Computed values

| formula | space group | system | method | remark | result | lab value |
|---|---|---|---|---|---|---|
| AlIn8As9 | R3m | far pair | HISS | - | computed largest eigenvalue gap in the neighborhood of the Fermi level 0.969 eV; computed ε(lowest unoccupied) − ε(highest occupied) 0.969 eV | - |
| tetragonal Y$_4$P$_3$Se | I4/mmm, tetragonal | - | r2SCAN meta-GGA | - | cell parameter a 5.693 angstrom; unit cell dimension c 11.40 angstrom | - |
| AmP | Fm-3m | - | rVV10 | - | electronic DOS in a window of about ±0.4 eV centered on the Fermi energy 2.255 states/eV per atom; spin polarisation in the vicinity of the Fermi level 96.96 %; max. atomic spin moment m$_s$ 5.865 μ_B | - |
| hexagonal ZrSeTe | P6$_3$mc, hexagonal | 2D form, 1 layer | r2SCAN+D3(BJ) | - | ionization potential (IP) 5.0 eV | - |
| monoclinic niobium tin selenide (NbSnSe$_4$) | C2/m, monoclinic | - | optB88-vdW | - | electronic DOS in a window of about ±0.2 eV centered on the Fermi energy 0.459 states/eV per atom | - |
| cubic iron aluminum germanide (Fe$_7$Al$_4$Ge$_6$) | Im$\bar{3}$m, cubic | - | DFT-LDA | doubtful | electronic DOS in a window of about ±0.4 eV centered on the Fermi energy 0.585 states/eV per atom; spin polarisation in the vicinity of the Fermi level -64.61 %; max. atomic spin moment m$_s$ 1.728 μ_B | - |
| tetragonal cobalt platinum telluride (Co$_2$PtTe$_4$) | I4$_1$/amd, tetragonal | - | r2SCAN meta-GGA | - | cell parameter a 7.602 angstrom; unit cell dimension c 10.73 angstrom | - |
| monoclinic In$_2$Ga$_3$AsSb$_4$ | Cm, monoclinic | neutral Sb-on-Ga antisite (SbGa) (site 2 of 3), 30-atom cell | DFT-LDA | - | computed ε(lowest unoccupied) − ε(highest occupied) 0.000 eV | - |
| TlCuBiCl6 | C2 | - | r2SCAN+rVV10 | - | reciprocal of the direction-averaged inverse hole effective mass 1.649 mₑ; max. atomic spin moment m$_s$ 0.578 μ_B | - |
| molybdenum hemicarbide | - | slab cut parallel to the (11$\bar{2}$0) plane, about 10 Å thick | HSE06 hybrid DFT | - | computed VBM–CBM gap 0.0 eV | - |
| cubic lithium iodide | Fm$\bar{3}$m, cubic | (1 1 0) facet, 10.5 Å film | evGW0@r2SCAN | - | computed minimum direct band gap 6.270 eV | bulk LiI (rock salt, Fm-3m): band gap = 6.1 eV (mostly low-temperature values) |
| low-cristobalite beryllium difluoride | - | (0 0 1) facet, 6.6 Å film | HSE12 | - | computed minimum direct band gap 9.742 eV | - |
| L12 CrNi$_3$ | Pm$\bar{3}$m, cubic | - | DFT (PBEsol) | - | magnetic moment 0.5 μB per atom | - |
| YScCS | P63mc | - | HSE06 hybrid DFT | - | computed VBM–CBM gap 0.6 eV | - |
| monoclinic cadmium tin telluride (CdSn$_5$Te$_6$) | C2/m, monoclinic | - | DFT-LDA | doubtful: it includes the strain energy of another functional's geometry | ΔE$_f$ -0.2 eV/atom | - |
| monoclinic Cr$_2$CuAgSbS$_6$ | C2, monoclinic | - | r2SCAN meta-GGA | - | reciprocal of the direction-averaged inverse hole effective mass 0.925 mₑ; polycrystalline shear modulus in the Voigt-Reuss-Hill approximation 15.33 GPa; Young's modulus (Voigt–Reuss–Hill average) 42.25 GPa; max. atomic spin moment m$_s$ 2.761 μ_B; Cr$_2$Ag$_2$SbS$_6$–Cr$_2$Cu$_2$SbS$_6$ mixing energy (C2/m endmembers as reference) 8.567 meV per atom; Poisson's ratio ν$_H$ in the Hill approximation 0.378 | - |
| cubic calcium niobium oxide (Ca$_6$NbO$_8$) | Fm$\bar{3}$m, cubic | neutral O vacancy (VO) (5-fold site), 30-atom cell, from the pure elements | DFT (PBEsol) | - | E$_{form}$ 6.6 eV | - |
| orthorhombic lanthanum nickel silicide (La$_3$NiSi$_3$) | Imm2, orthorhombic | - | r2SCAN meta-GGA | - | electronic DOS in a window of about ±0.2 eV centered on the Fermi energy 0.737 states/eV per atom | - |
| hexagonal close-packed aluminium | - | (10$\bar{1}$1) facet, 19.6 Å film | r2SCAN meta-GGA | - | work function Φ 4.1 eV | Al (phase not stated): work function = 4.28 eV (polycrystal or average over low-index faces) |
| triclinic Pb$_7$S$_2$Se$_2$Te$_3$ | P$\bar{1}$, triclinic | In atom occupying a Pb lattice site (InPb) (next to 2 S and 4 Se), 1 in 14 | HSE06 hybrid DFT | - | computed largest eigenvalue gap in the neighborhood of the Fermi level 0.401 eV; computed ε(lowest unoccupied) − ε(highest occupied) 0.000 eV | - |
| monoclinic Ca$_3$Pd$_8$Au intermetallic | Cm, monoclinic | neutral Pd vacancy (VPd) (site 1 of 4), 36-atom cell, from the pure elements | optB88-vdW | doubtful: it includes the strain energy of another functional's geometry | E$_{form}$ 1.1 eV | - |
| tetragonal Nb$_3$Au intermetallic | P4/mmm, tetragonal | Cd atom occupying an Au lattice site (CdAu), 1 in 8 | r2SCAN meta-GGA | - | substitution energy 0.8 eV | - |
| β-tantalum heminitride | - | - | PET-OMAD-S (machine-learned potential) | - | atomic volume 13 A^3/atom | - |
| rhombohedral gallium(III) antimonide | R$\bar{3}$m, rhombohedral | neutral Ga-on-Sb antisite (GaSb), 28-atom cell | DFT (PBEsol) | - | electronic DOS in a window of about ±0.4 eV centered on the Fermi energy 0.233 states/eV per atom | - |
| tetragonal Cr$_4$Ru intermetallic | I4/m, tetragonal | (1 0 0) facet, 6.4 Å film | HSE06 hybrid DFT | - | electronic DOS in a window of about ±0.2 eV centered on the Fermi energy 0.738 states/eV per atom | - |
| monoclinic CoPt$_3$Ni$_2$ intermetallic | C2/m, monoclinic | (1 0 0) facet, 6.5 Å film | HSE06 hybrid DFT | - | magnetic moment 1.0 μB per atom | - |
| rhombohedral Fe$_2$CoNi intermetallic | R3m, rhombohedral | (11$\bar{2}$0) facet, 4.9 Å film | DFT-LDA | doubtful: the cells may differ in a second way, such as a distortion that only some of them made, so their differences needn't come from the stated change | electronic DOS in a window of about ±0.2 eV centered on the Fermi energy 1.203 states/eV per atom; spin polarisation in the vicinity of the Fermi level -70.97 % | - |
| triclinic NiSe$_2$V$_2$O$_{10}$ | P$\bar{1}$, triclinic | - | PBEsol+DMFT | - | largest screened d-shell local moment in the paramagnetic phase 1.807 μ_B; largest instantaneous d-electron local moment 1.869 μ_B | - |
| tetragonal ordered PbS$_{0.5}$Se$_{0.5}$ | I4$_1$/amd, tetragonal | (1 1 0) facet, 8.5 Å film | HSEsol | - | conduction band minimum below the vacuum level 3.3 eV | - |
| orthorhombic CdH$_2$F$_4$ | Fddd, orthorhombic | - | TPSSh | - | median energy of optical transitions 15.94 eV | - |
| rhombohedral Y$_3$In$_4$ intermetallic | R$\bar{3}$, rhombohedral | neutral B in an interstitial position (B$_{\mathrm{i}}$), 28-atom cell | DFT-LDA | - | electronic DOS in a window of about ±0.4 eV centered on the Fermi energy 0.640 states/eV per atom | - |
| triclinic Ta$_3$Nb$_5$As$_3$P$_5$ | P1, triclinic | Bi atom occupying a P lattice site (BiP) (next to 6 Nb), 1 in 10 | DFT (PBEsol) | - | electronic DOS in a window of about ±0.4 eV centered on the Fermi energy 0.247 states/eV per atom | - |